{"formula": "tetragonal V5Rh4Pd", "sg": "#123", "xc": "PET-OMAD-S (machine-learned potential)", "enthalpy of formation [eV per atom]": -0.35}
{"formula": "tetragonal Ti4FeNi", "sg": "#123", "case": "(101) surface, 11.3 Å film", "xc": "HSE06 hybrid DFT", "D(E) averaged from about 0.2 eV below to about 0.2 eV above EF [states/eV per atom]": 0.643}
{"formula": "HfTiS4", "sg": "P21", "xc": "SevenNet-l3i5 (machine-learned potential)", "minimum optical phonon frequency ω_min at the Γ point (imaginary modes negative) [1/cm]": 79.41}
{"formula": "monoclinic Sn2ZrF8", "sg": "#12", "case": "Au-on-Sn substitution, 1 in 6", "xc": "DFT (PBEsol)", "remark": "doubtful: it includes the strain energy of another functional's geometry", "substitution energy E_sub [eV]": 5.36}
{"formula": "TlSeO2F", "sg": "P21/m", "xc": "HSE06 hybrid DFT", "average distance between Se and its 2 nearest neighbours [Å]": 1.642}
{"formula": "tetragonal CaRh2GaSi", "sg": "#129", "xc": "r2SCAN+SOC", "D(E) averaged from about 0.4 eV below to about 0.4 eV above EF [states/eV per atom]": 0.360}
{"formula": "monoclinic CsRb2Au3SbAs", "sg": "#8", "xc": "r2SCAN meta-GGA", "median photon energy hν for optical transitions [eV]": 3.435}
{"formula": "tetragonal MnPt7Ge2", "sg": "#139", "case": "(100) surface, 5.9 Å film", "xc": "r2SCAN meta-GGA", "net magnetic moment μ [μ_B/atom]": 0.43}
{"formula": "orthorhombic ordered La2S0.5Se2.5", "sg": "#71", "case": "(100) surface, 6.5 Å film", "xc": "r2SCAN meta-GGA", "calculated VBM–CBM gap [eV]": 0.00}
{"formula": "hexagonal PuH3", "sg": "#194", "case": "Y-on-Pu substitution, 1 in 6", "xc": "PBEsol+SOC", "remark": "not the ground state", "D(E) averaged from about 0.4 eV below to about 0.4 eV above EF [states/eV per atom]": 0.946, "net spin magnetic moment per cell [μB]": 22.52, "largest single-site spin moment (m_max) [μB]": 4.414, "maximum absolute site-resolved orbital moment m_orb [μB]": 2.701}
{"formula": "Pd3Cu", "sg": "P63/mmc", "case": "(0001) surface, 4.4 Å film", "xc": "PBEsol+SOC", "WF [eV]": 5.25}
{"formula": "monoclinic GaB2P3", "sg": "#8", "case": "As-on-P substitution (site 2 of 6), 1 in 12", "xc": "r2SCAN meta-GGA", "unit-cell edge length a [Å]": 17.88, "unit-cell edge length b [Å]": 3.407, "lattice parameter c [Å]": 5.725, "doped-site bond distance d_avg, averaged over the 4 nearest neighbours [Å]": 2.162, "change in cell volume per atom [%]": 1.188}